According to rev-vdW-DF2//r2SCAN+rVV10, the reaction GeH2(g) → GeH2* (addition to dangling bonds; the Ge atom bridges the two sites) at the two atoms of one dimer (bare Si and bare Si) on bare Si(001)-2×1 surface (2.36 nm² supercell) (remark: not checked against measurements) has an E_rxn (product vs. separated reactants) of -2.65 eV.

According to r2SCAN+rVV10//rev-vdW-DF2, *BH₂N(C(CH₃)(NCH₃))(CH₃) → *Me-amd + *BH₂ over Ru(10-15) (Me-amd: N,N'-dimethylacetamidinate) (remark: not checked against measurements) has a reaction energy with each species adsorbed separately of -0.37 eV.

At the rev-vdW-DF2//r2SCAN+rVV10 level, the reaction [C6H5N]H* + GaCl3 → [C6H5N]GaCl2* + HCl at a full inhibitor layer of aniline (bound by aniline → C6H6N* + ½ H2; 2.6 per nm²) on bare (110) face of molybdenum (surface cell area 1.54 nm²) (remark: not checked against measurements) shows a reaction energy from the separated reactants to the separated products of 0.58 eV.

At the r2SCAN+rVV10//rev-vdW-DF2 level, the elementary step Ta(CH₃O)₂* + * → Ta(CH₃O)* + CH₃O* on Si-terminated TaSi₂(10-12) (remark: this method puts whole depositions too far uphill) shows a reaction energy with each species adsorbed separately of -0.22 eV.

At the ωB97M-V//r2SCAN+rVV10 level, the reaction O-H* + Ru(dmbd)(CO)3 → O-Ru(CO)3(dmbd·H)* (Ru(dmbd)(CO)3 = tricarbonyl(2,3-dimethylbutadiene)ruthenium) on β-Si3N4(0001) with 6.0 OH and 6.0 NH per nm² (1.50 nm² cell) (remark: not checked against measurements; the slab has a lower form) shows a ΔEr for forming the adsorbed products from the non-interacting reactants of -0.50 eV.

According to optB88-vdW//r2SCAN+rVV10, the reaction O-H* + SiMe2(tBu)(NMe2) → O-SiMe2(tBu)* + HNMe2 (SiMe2(tBu)(NMe2) = (tert-butyl)(dimethylamino)dimethylsilane) on amorphous SiO₂ with 4.1 OH/nm² (surface cell area 1.45 nm²) (remark: not checked against measurements; one patch of a glass that a learned potential made; the slab has a lower form) has a ΔEr for forming the adsorbed products from the non-interacting reactants of -1.71 eV, a reaction energy from the separated reactants to the separated products of -1.21 eV and a ΔE_des (gaseous product) of 0.49 eV.

At the rev-vdW-DF2 level, the reaction Al(iPr-amd)(C2H5)2* → Al(iPr-amd)(C2H5)* + C2H5* on Al/Co-terminated CoAl(110) (iPr-amd: N,N'-diisopropylacetamidinate) (remark: this method puts whole depositions too far uphill) shows a reaction energy with each species adsorbed separately of -0.84 eV.

At the r2SCAN+rVV10//rev-vdW-DF2 level, CH₂C* → CHC* + H* on Rh(111) already carrying 6.0 × 10¹⁴ CO/cm² (supercell area of 1.01 nm²) (remark: not checked against measurements; the slab's lower magnetic state isn't used) shows a reaction energy with each species adsorbed separately of 0.51 eV.

At the RPBE//rev-vdW-DF2 level, the reaction SiH3SiH* → SiH3* + SiH* on Si-terminated CoSi2(111) (remark: not checked against measurements) shows a reaction energy with each species adsorbed separately of -0.68 eV.

According to RPBE//rev-vdW-DF2, the W(CH₃)₂ + O → W(CH₂)(CH₃) + OH reaction with all species adsorbed on W(110) (remark: this method puts whole depositions too far uphill) has a reaction energy with each species adsorbed separately of 1.28 eV.

At the optB88-vdW//r2SCAN+rVV10 level, the reaction Ru(EtCp)(NC4H4) → Ru(NC4H4)* + EtCp* (Ru(EtCp)(NC4H4) = (ethylcyclopentadienyl)(pyrrolyl)ruthenium) on m-ZrO₂(-111) hydroxylated with 4.5 bridging OH nm⁻² (surface cell area 1.33 nm²) (remark: not checked against measurements) shows a ΔEr for forming the adsorbed products from the non-interacting reactants of 1.03 eV.